Al-doped polar orthorhombic ZrO2 (Pca2₁) with Al on 6.25% of cation sites and charge-compensating vacancies on 1.56% of O sites, epitaxial constraint: polar phase (001), biaxial strain +1%, orientation of lowest energy for this phase, 1 SQS, Zr30Al2O63 / r2SCAN+rVV10 / volume per cation site: 33.93 Å³ / mean in-plane stress (positive if tensile): 2.5 GPa
W-substituted orthorhombic Pca2_1 HfO2 (W on 6.25% of cation sites) compensated by vacancies on 3.12% of cation sites, unstressed, one Hf29W2O64 SQS, uniform polarization inversion, SA-type oxygen displacement across the cation planes, Pbcm structure on the path / r2SCAN+rVV10 / volume per cation site (at the transition state): 32.23 Å³ / calculated band gap (at the transition state): 2.71 eV
Zn and Hf co-doped wurtzite AlN (25% and 25% of cation sites, respectively), fully relaxed, single Al24Zn12Hf12N48 SQS / r2SCAN+rVV10 / volume per cation site: 23.51 Å³ / c/a ratio: 1.543 / mean internal parameter u: 0.3924
monoclinic (P21/c) Hf0.5Zr0.5O2 with Gd on 6.25% of the cation sites and compensating vacancies on 1.56% of the O sites, clamped to the polar phase's (001) plane at +1% biaxial strain, in its own lowest orientation, one quasi-random Hf15Zr15Gd2O63 cell / r2SCAN+rVV10 / volume per cation site: 35.33 Å³ / mean in-plane stress (positive if tensile): 2.8 GPa
wurtzite Al0.75Sc0.25N with La on 16.7% of the cation sites, (0001) film at +1% biaxial strain, one quasi-random Al28Sc12La8N48 cell / r2SCAN+rVV10 / volume per cation site: 25.74 Å³ / c/a ratio: 1.516 / mean internal parameter u: 0.3977 / mean in-plane stress (positive if tensile): 2.2 GPa
tetragonal (P42/nmc) Hf0.5Zr0.5O2 co-doped with La on 6.25% and Al on 6.25% of the cation sites, with compensating vacancies on 3.12% of the O sites, fully relaxed, single Hf14Zr14La2Al2O62 SQS / r2SCAN+rVV10 (remark: the tetragonal cell is distorted, and is tetragonal only on average) / volume per cation site: 33.72 Å³
nonpolar layered hexagonal AlN in which the layers are held flat and scandium substitutes for 25% of all cations while occupying only alternate basal layers, Al36Sc12N48 cell at its equilibrium lattice parameters / r2SCAN+rVV10 / volume per cation site: 21.27 Å³ / c/a ratio: 1.250
polar orthorhombic HfO2 (No. 29) with Y on 6.25% of cation sites, filling adjacent cation planes perpendicular to the b axis one after another, and compensating vacancies on 1.56% of O sites, lowest unconstrained ferroelectric switching pathway identified for 32 f.u., Hf30Y2O63 supercell, zero external stress / r2SCAN+rVV10 / volume per cation site (at the transition state): 33.36 Å³ / calculated band gap (at the transition state): 4.41 eV
wurtzite GaN containing 66.7 at.% scandium relative to total cations, zero stress, one Sc32Ga16N48 SQS supercell, coherent switching path through the planar layered-hexagonal structure / r2SCAN+rVV10 / volume per cation site (at the transition state): 24.99 Å³ / c/a ratio (at the transition state): 1.255 / calculated band gap (at the transition state): 1.50 eV
Pb-doped polar orthorhombic Hf0.5Zr0.5O2 (Pca2₁) with Pb on 9.38% of cation sites and charge-compensating vacancies on 4.69% of O sites, at zero stress, one Zr15Hf14Pb3O61 SQS realization, spatially uniform switching, roles of polar and spacer layers exchanged / r2SCAN+rVV10 / volume per cation site (at the transition state): 34.39 Å³ / calculated band gap (at the transition state): 3.35 eV
Mg-doped monoclinic HfO2 (P21/c) with Mg on 3.12% of cation sites and charge-compensating vacancies on 1.56% of O sites, epitaxial constraint: polar phase (001), biaxial strain +3%, orientation of lowest energy for this phase, 1 SQS, Hf31MgO63 / r2SCAN+rVV10 / volume per cation site: 34.77 Å³ / mean in-plane stress (positive if tensile): 4.0 GPa
ZB Al0.67Sc0.33N containing 2.08% yttrium (cation basis), fully relaxed, single Al31Sc16YN48 SQS / r2SCAN+rVV10 / volume per cation site: 23.53 Å³